Computed values

1. Mn2GeO4 [Pbam], (010) surface, 13.9 Å film: r2SCAN meta-GGA (remark: not the ground state) ionization potential (IP) 4.26 eV
2. MoTa2Si2 [P4/mbm], (100) face, 6.5 Å thick layer: HSE06 hybrid DFT ionization potential (IP) 4.68 eV